Compound  Space group  System  Method  Remark  Isotropic ¹³C hyperfine coupling constant [MHz]  Anisotropic ¹³C HFC A_aniso (A∥ = A_iso + 2A_aniso) [MHz]
4H-SiC  P63mc  Mg on Si's site next to Si on C's site, 4H polytype, charge -1, spin 1/2, on the quasi-cubic site of C and the quasi-cubic site of Si, about C3v symmetry, nucleus: C with 4 Si at 1.88 to 1.89 Å, 4.26 Å from the atom with the most spin, mean of 3 alike  r2SCAN on HSE06 geometries  in a test radical the isotropic part was over 25% off the all-electron value  3.59  -0.16
carbon  Fd-3m, #227  substitutional Co impurity (Co_{C}), charge -2, spin 3/2, about Td symmetry, nucleus: C with 4 C at 1.54 Å, 3.56 Å from the atom with the most spin, mean of 6 alike  r2SCAN on HSE06 geometries  in a test radical the isotropic part was over 25% off the all-electron value  -0.56  0.36